First-principles data

We ran DFT (LDA) on the HfGaAl(100) surface in #129 (film thickness 5.8 Å) (remark: doubtful) and found that its DOS within ~0.2 eV of EF is 0.796 states/eV per atom.
When Hf5NbFe4 in #123 is calculated with DFT-PBEsol, the DOS within ~0.2 eV of EF is 0.542 states/eV per atom, the modulus of rigidity (Hill average) is 75.31 GPa, the Young's modulus (Voigt–Reuss–Hill average) is 197.6 GPa, the C11 is 319.5 GPa, the C12 is 109.1 GPa and the C13 is 113.8 GPa.
We ran DFT (LDA) on a (110) film of ScPd (about 9 Å thick, with Zr for the outermost Sc) and found that its DOS within ~0.2 eV of EF is 0.857 states/eV per atom.
When the (10-10) surface of MgIn2 in P-62m (9.7 Å film) is calculated with DFT (LDA) (remark: doubtful), the DOS within ~0.2 eV of EF is 0.566 states/eV per atom.
When a (10-10) film of TiCu2 (about 7 Å thick, with Co for the outermost Cu) is calculated with DFT-PBEsol, the DOS within ~0.2 eV of EF is 1.197 states/eV per atom, the spin polarization near the Fermi level is -23.61 % and the largest atomic spin magnetic moment is 0.892 μB.
We ran DFT (LDA) on a (110) film of HfPd2Sn (about 9 Å thick) and found that its DOS within ~0.2 eV of EF is 0.615 states/eV per atom.
We ran DFT-PBEsol on the BaNiGe(100) surface in #129 (film thickness 10.3 Å) and found that its DOS within ~0.2 eV of EF is 0.842 states/eV per atom.
When a film, in (001) orientation, of Ti3Ni (film thickness ~8 Å) is calculated with DFT-HSE06, the DOS within ~0.2 eV of EF is 0.912 states/eV per atom.
When the Co2AlSi(110) surface in #123 (film thickness 15.2 Å) is calculated with DFT-HSE06, the DOS within ~0.2 eV of EF is 0.245 states/eV per atom.
When the Ti4CoCu3(100) surface in #107 (film thickness 10.7 Å) is calculated with r²SCAN+rVV10, the DOS within ~0.2 eV of EF is 0.796 states/eV per atom.
When the PdCuZnAl(110) surface in #216 (film thickness 10.6 Å) is calculated with DFT-HSE06 (remark: doubtful: the k-mesh, or the interpolation on it, may be too coarse), the DOS within ~0.2 eV of EF is 0.269 states/eV per atom.
When Y3Ge2Si2 in C2/m is calculated with DFT-PBEsol, the DOS within ~0.2 eV of EF is 0.431 states/eV per atom, the modulus of rigidity (Hill average) is 55.30 GPa, the Young's modulus (Voigt–Reuss–Hill average) is 137.6 GPa, the Voigt-Reuss-Hill Poisson ratio ν_VRH is 0.244, the vL (polycrystal) is 5.501 km/s and the transverse sound velocity vt of the polycrystalline aggregate is 3.200 km/s.
When the V2TaNbO8(010) surface in #71 (film thickness 9.8 Å) is calculated with DFT-PBEsol, the DOS within ~0.2 eV of EF is 0.432 states/eV per atom, the spin polarization near the Fermi level is 55.71 % and the largest atomic spin magnetic moment is 1.713 μB.
When the La5RuSe4(110) surface in #87 (film thickness 13.4 Å) is calculated with DFT-HSE06, the DOS within ~0.2 eV of EF is 0.347 states/eV per atom.
When the Mg3HfAu4(110) surface in #123 (film thickness 9.1 Å) is calculated with DFT-HSE06 (remark: doubtful), the DOS within ~0.2 eV of EF is 0.445 states/eV per atom.
When the BaPt4Si4(100) surface in #87 (film thickness 4.2 Å) is calculated with DFT-PBEsol (remark: doubtful), the DOS within ~0.2 eV of EF is 0.468 states/eV per atom.
We ran r²SCAN+rVV10 on the ZrNi3Ge2(10-10) surface in #194 (film thickness 6.8 Å) and found that its DOS within ~0.2 eV of EF is 0.627 states/eV per atom.
We ran DFT-HSE06 on the Sc2Pd3Sn2(11-20) surface in #160 (film thickness 4.5 Å) and found that its DOS within ~0.2 eV of EF is 0.367 states/eV per atom.
When the (100) surface of LaRuPdSi2 in I-4m2 (8.2 Å film) is calculated with vdW-DF2 (remark: doubtful), the DOS within ~0.2 eV of EF is 0.555 states/eV per atom.
When the ScZnIn(11-20) surface in #186 (film thickness 8.9 Å) is calculated with optB86b-vdW, the DOS within ~0.2 eV of EF is 0.797 states/eV per atom.
We ran SG4 on the Sc3GeS2(11-20) surface in #164 (film thickness 7.4 Å) and found that its DOS within ~0.2 eV of EF is 0.531 states/eV per atom.
When the ScRu4Sn6(001) surface in #121 (film thickness 14.6 Å) is calculated with DFT (LDA), the DOS within ~0.2 eV of EF is 0.517 states/eV per atom.
When the (11-20) surface of TiAgIn in P63/mmc (9.3 Å film) is calculated with DFT-PBEsol, the DOS within ~0.2 eV of EF is 0.970 states/eV per atom.
We ran DFT-r2SCAN on ScAlGe in #12 and found that its DOS within ~0.2 eV of EF is 0.362 states/eV per atom.
We ran DFT-PBEsol on the Sc4RhInGa2(11-20) surface in #166 (film thickness 9.5 Å) and found that its DOS within ~0.2 eV of EF is 0.759 states/eV per atom.
When Hf2TiSe4Te2 in #8 is calculated with rev-vdW-DF2, the DOS within ~0.2 eV of EF is 0.264 states/eV per atom.
We ran DFT-PBEsol on a (001) film of Sc5Bi4Se (about 15 Å thick (on the ordered crystal's own axes), with Sb for the outermost Bi) and found that its DOS within ~0.2 eV of EF is 0.276 states/eV per atom.
When TaVWSi6 in #42 is calculated with DFT-r2SCAN, the DOS within ~0.2 eV of EF is 0.284 states/eV per atom.
We ran optB88-vdW on the Fe5CoPt4(110) surface in #47 (film thickness 4.3 Å) and found that its DOS within ~0.2 eV of EF is 0.961 states/eV per atom, its spin polarization near the Fermi level is -68.65 % and its largest atomic spin magnetic moment is 3.162 μB.
When the (010) surface of La2IrPd in P21/m (8.7 Å film) is calculated with DFT-r2SCAN, the DOS within ~0.2 eV of EF is 0.676 states/eV per atom.
We ran DFT-HSE06 on the (010) surface of HfW2RuO8 in Cmm2 (6.9 Å film) and found that its DOS within ~0.2 eV of EF is 0.312 states/eV per atom.
We ran DFT-PBEsol on the ScTa2Ru(010) surface in #71 (film thickness 4.5 Å) and found that its DOS within ~0.2 eV of EF is 1.230 states/eV per atom.